AlBN2 in Pmc21; r²SCAN; energy of mixing ΔE_mix (reference states: AlN and BN, both in space group P63mc) 256.9 meV per atom
trigonal Al7BN8 in P3m1; PBE+D2 (remark: doubtful: it includes the strain energy of another functional's geometry); energy of mixing ΔE_mix (reference states: AlN and BN, both in space group P63mc) 111.2 meV per atom